Computed values

PBEsol, fully quasi-harmonic gives L21-AlTiNi₂ an average linear CTE at 300 K from full quasi-harmonic PBEsol calculations of 11.7 ppm/K.